First-principles data

Within ωB97M-V/SMD//B3LYP-D4, the third transition state in the aqueous cleavage of the Si-O bond of SiF3-OZr(OH)3 (a cluster model of a silicate of Zr) by HF with H3O⁺ (3 further explicit waters, etchant at 1 mol/L, its parts already together, associative path; at this point: Si-O forms) is found to have a Si-O Wiberg bond order (bond to the leaving group) of 0.59, an intrinsic atomic orbital charge on the central Si of 2.06 e, an intrinsic atomic orbital charge on the leaving O of -0.83 e and a Si-O Wiberg bond order (forming bond) of 0.05. Within PBEsol on HSE06 geometries, Co_B in boron nitride (BN) (#216) (charge +1, spin 1/2, about Cs symmetry, nucleus: B with 4 N at 1.55 to 1.56 Å, 2.64 Å from the atom with the most spin, mean of 2 alike) is found to have an isotropic ¹¹B hyperfine coupling a of 4.71 MHz, an axial ¹¹B hyperfine coupling b (A∥ = a + 2b) of 1.22 MHz, a quadrupole coupling eQVzz/h of ¹¹B of 0.35 MHz and a net spin on the atom (in its Voronoi cell) of 0.007 electrons. Within DFT-HSE06, Zn_Si in zinc blende SiGe (#216) (an ordered alloy, net spin 2 μB at charge 0 and 1 μB at charge -1) (remark: the spin is unsure; depends on the cell's size) is found to have a transition level above valence band (0/-1) of 0.16 eV and a transition level below conduction band (0/-1) of 0.93 eV. Within r2SCAN on HSE06 geometries, the Ag_Zn-Na_Zn associate in wurtzite zinc(II) oxide (#186) (charge 0, spin 1, about Cs symmetry, nucleus: Zn with 4 O at 1.95 to 2.01 Å, 3.25 Å from the atom with the most spin, mean of 2 alike) is found to have a quadrupole coupling eQVzz/h of ⁶⁷Zn of 9.95 MHz and a net spin on the atom (in its Voronoi cell) of 0.009 electrons.